DFT results

transition-state theory on RPBE//r2SCAN+rVV10 run on β-Si3N4(0001) surface with 6.0 NH2 groups and 6.0 NH groups per nm², etch step (*N)2SiF2 + H2S(g) → (*N)SiF2(SH) + *NH (H2S breaking the Si-N back bond; once the site has reacted with 1 HF; the site also has a dative bond to *NH2), simulation box with 1.50 nm² in-plane area (remark: r2SCAN+rVV10 missed its lab check on barriers) finished: log10 of the rate of crossing the barrier in s⁻¹ (from the gas at 1 Torr, per free site, 25 °C) = -54.7, log10 of the rate of crossing the barrier in s⁻¹ (from the gas at 1 Torr, per free site, 250 °C) = -30.5, log10 of the rate of crossing the barrier in s⁻¹ (from the gas at 1 Torr, per free site, 600 °C) = -17.5
scalar-relativistic CCSD(T) run on Br + In system (two neutral atoms in free space), lowest state found, classical two-body scattering using the repulsive portion of V(R), COM collision energy (remark: not checked against measurements) finished: momentum-transfer cross section (at 100 eV) = 4.84 Å², momentum-transfer cross section (at 300 eV) = 3.08 Å², momentum-transfer cross section (at 1000 eV) = 1.73 Å², momentum-transfer cross section (at 3000 eV) = 0.902 Å²
RPBE ΔSCF on r2SCAN+rVV10 geometries run on bare Mo(110), surface Mo atom (bonded to 10 Mo, and to C of the adsorbate; 0.1 Å above the adsorbate-free surface's top heavy atom; one of 2 alike) beside intact adsorbed 3-hexyne, coverage 0.89 per nm² (remark: its lab check passed, but had no case like this) finished: core-level Mo 3d5/2 binding energy (from the Fermi level, calibrated to one measured line) = 227.84 eV, core-level Mo 3d5/2 binding-energy shift (relative to the substrate's own line) = -0.06 eV
r2SCAN on HSE06 geometries run on InGaZnO4 (space group P2/m), Zn on Ga's site next to interstitial H, Ga and Zn ordered in rows, charge +1, spin 1/2, about C1 symmetry, nucleus: Ga with 5 O at 1.85 to 2.14 Å, 1.94 Å from the atom with the most spin finished: quadrupole coupling eQVzz/h of ⁶⁹Ga = 12.8 MHz, net spin on the atom (in its Voronoi cell) = -0.007 electrons